Simulation summary

[optPBE-vdW] KNbO3 (Amm2), Se substituting for Nb, 1 in 6 (remark: doubtful): net spin magnetization integrated over the cell = 0.499 Bohr magnetons, largest atomic spin magnetic moment = 0.107 Bohr magnetons
[DFT-HSE06] ZrCr2Al4 (I4/mmm): calculated bandgap = 0.00 eV
[DFT-HSE06] W2B3 (Imm2, No. 44), (100) slab, film thickness 7.6 Å: DOS near E_F (about ±0.2 eV) = 0.252 states/eV per atom
[DFT-HSE06] ScZrSnC (P-6m2, No. 187), neutral Sn self-interstitial, 32-atom supercell: DOS near E_F (about ±0.4 eV) = 0.292 states/eV per atom
[DFT-HSE06] AgCu4Zn5 (P4/mmm), (110) surface, 6.0 Å film: DOS near E_F (about ±0.2 eV) = 0.264 states/eV per atom
[HISS] Bi3SbS2Te4 (Pm, No. 6), 2D slab, 1-layer slab (remark: doubtful): E_vac − E_VBM = 5.58 eV
[vdW-DF3-opt2] Sc3Rh2Ag (P4/mmm, No. 123), neutral Rh monovacancy, 24-atom supercell: DOS near E_F (about ±0.4 eV) = 0.743 states/eV per atom
[r2SCAN+D3(BJ)-ATM+SOC] LaY2Lu3O9 (Cm, No. 8), neutral Lu on the Y site (site 1 of 2), 30-atom supercell, elemental reference states (remark: doubtful: it includes the strain energy of another functional's geometry): E_f = 0.20 eV
[DFT (LDA)] BaCaZn (I4mm, No. 107): Debye temperature from elastic constants = 200.5 K
[DFT-PBEsol] BaZn (Pm-3m, No. 221): DOS near E_F (about ±0.2 eV) = 0.737 states/eV per atom, avg. Fermi velocity v_F = 6.332 10⁵ m/s
[DFT-r2SCAN] PdIn (P2_13, No. 198), (001) slab, film thickness 7.8 Å: work function φ = 4.39 eV
[MS-B86bl] Ta5Fe (P4/mmm), (101) surface, 12.1 Å film (remark: doubtful: it includes the strain energy of another functional's geometry): surface energy γ = 2.82 J/m^2
[DFT-PBEsol] Cd3SnSe4 (I-42m, No. 121), Al substitutional on Sn, site fraction 1/4: substitution energy = -0.57 eV
[rev-vdW-DF2] Ni3GaTe2, 2D slab: DOS near E_F (about ±0.4 eV) = 0.627 states/eV per atom
[MS-PBEl] Ca2Ni4InSb3 (P-4m2, No. 115), neutral Sb on the Ni site (site 2 of 3), 30-atom supercell, elemental reference states (remark: doubtful: it includes the strain energy of another functional's geometry): E_f = 1.85 eV
[DFT-PBEsol] M-type gadolinium tantalate: formation energy per atom = -3.30 eV atom⁻¹
[r2SCAN+D3(BJ)] SrCa3S2Cl4 (Pm): compression modulus = 24 GPa
[DFT-HSE06] K2AuCoO4 (Amm2, No. 38), (010) slab, film thickness 11.1 Å: nearest-neighbor distance averaged over all atoms = 2.044 angstrom, slab thickness d between the centres of the outermost atoms = 8.761 angstrom, shortest interatomic contact = 1.818 angstrom
[DFT-r2SCAN] rubidium copper trichloride (I4/mmm, No. 139), neutral Cl on the Cu site (4-fold site), 30-atom supercell, elemental reference states (remark: doubtful: the cells may be in different spin or electronic states, so their differences needn't come from the stated change): E_f = 2.34 eV
[DFT-r2SCAN] MnPtNi2 (I-4m2, No. 119), Cu substitutional on Pt, site fraction 1/8: DOS near E_F (about ±0.4 eV) = 0.905 states/eV per atom, spin polarisation of the electronic states near the Fermi level = -45.93 %, net spin magnetization integrated over the cell = 10.44 Bohr magnetons, largest atomic spin magnetic moment = 3.841 Bohr magnetons
[DFT-HSE06] TaNbMoMn (F-43m, No. 216), (110) slab, film thickness 6.6 Å: magnetic moment per atom = 0.63 μB per atom
[GAM] Ir5Rh (Amm2, No. 38), (110) slab, film thickness 3.5 Å: work function φ = 4.85 eV
[DFT-PBEsol] UO2Br, sheet: magnetic moment per atom = 0.25 μB per atom
[PET-OMAD-S+D3(BJ) (machine-learned potential)] Rb2ScSbTe4 (P2/m, No. 10): average volume per atom = 32.8 Å³ per atom